DFT results

formula & space group & system & method & result \\
\hline
CuSb₂Ti₅ & #140 & - & r²SCAN & heat of formation -0.45 eV/atom \\
Cs2Li2GeO4 & P-1 & (010) surface & r²SCAN & surface energy σ 0.36 J/m2 \\